formula & space group & case & functional & remark & result \\
\hline
CdNa$_{4}$P$_{2}$ & C2 & - & r2SCAN+rVV10 & - & energy of formation -0.44 eV/atom \\
Li3Ta3OS2F12 & Cc & - & r2SCANh & without LO-TO splitting & top optical phonon 951 cm-1 \\
NbO$_{10}$VWZr & P2 & carriers: holes & HSE06 with spin-orbit coupling where it matters, averaged at 300 K, over all directions & - & mean hole mass in HSE06 0.77 mₑ \\
Fe$_{2}$GaMn & P4/mmm & - & r2SCAN & - & energy of formation -0.11 eV/atom \\